Computed values

Ba2ZnSi3 (Fmmm, No. 69), substitutional copper on the zinc site, 1 out of 4 | r2SCAN | electronic DOS in a window of about ±0.4 eV centered on the Fermi energy 0.375 states/eV per atom
Co6Pd (R-3m, No. 166), substitutional nickel on the cobalt site (site 1 of 3), x_Ni = 16.7% | AM05 | electronic DOS in a window of about ±0.4 eV centered on the Fermi energy 1.171 states/eV per atom | degree of spin polarisation around EF -68.66 % | total spin moment per cell 9.349 μ_B | maximum spin magnetic moment on a single atom 1.779 μ_B
ZrRh2Cu (P4/mmm, No. 123), neutral carbon interstitial, 32-atom simulation cell | HSE06 | electronic DOS in a window of about ±0.4 eV centered on the Fermi energy 0.202 states/eV per atom
YSi3 (I4/mmm, No. 139), substitutional lutetium on the yttrium site (17-fold site), 1 out of 8 | HSE06 | electronic DOS in a window of about ±0.4 eV centered on the Fermi energy 0.298 states/eV per atom